DFT results

formula & space group & method & remark & bulk-to-shear modulus ratio & longitudinal sound velocity [km s⁻¹] & transverse acoustic velocity [km s⁻¹] & Debye sound velocity vD [km s⁻¹] & ΘD [K] & minimum phonon thermal conductivity [W m⁻¹ K⁻¹] \\
\hline
Mn2Ga3 & P-3m1 & r²SCAN & metallic, and in good metals electrons carry most of the heat & 1.55 & 4.70 & 2.77 & 3.07 & 363 & 0.90 \\
inverse perovskite AlSc3C & - & r²SCAN & metallic, and in good metals electrons carry most of the heat & 1.17 & 8.46 & 5.35 & 5.88 & 665 & 1.5 \\